First-principles data

compound & functional & remark & lowest hopping diffusion barrier [eV] \\
\hline
single copper adatom on Mo(110) whose surface layer is a quarter Ir & RPBE & not checked against measurements; the added element's arrangement is assumed & 0.343 \\